Simulation summary

amorphous HfO₂/amorphous In₃GaZn₂O₈ heterostructure, In atom (bonded to 5 O at 2.11 to 2.25 Å; 2.4 Å from the defect's centre; 0.1 Å into the amorphous In3GaZn2O8 from the interface) at an O vacancy (charge +2; 0.7 Å into the amorphous In3GaZn2O8 from the interface) in a stack; hybrid DFT (HSE06) (remark: one small model of the interface); ground-state intrinsic atomic orbital (IAO) charge on the indium atom 1.19 e